DFT results

| compound | symmetry | system | method | computed Kane energy of the transition across the least direct gap [eV] |
|---|---|---|---|---|
| ordered GaTe0.5S0.5 | P3m1 | - | DFT-r2SCAN | 1.10 |
| ZnGeAsP | I212121 | gap: HSE06, wavelength: 589, thickness: 500 | DFT-r2SCAN | 4.55 |
| Cu2MgGeTe3S | Cm | - | DFT-r2SCAN | 0.85 |
| LuZn3P3 | P63/mmc | gap: HSE06, wavelength: 589, thickness: 500 | DFT-r2SCAN | 0.01 |
| Ag2HgSiSe2S2 | Pmn21 | - | r²SCAN+rVV10 | 0.00 |
| ThTe2I2 | C2/m | - | DFT-r2SCAN | 0.05 |
| Zn2GeO4 | R-3 | gap: own, wavelength: 589, thickness: 500 | DFT-r2SCAN | 0.00 |
| Ga8SiO14 | Pmc21 | - | DFT-r2SCAN | 0.13 |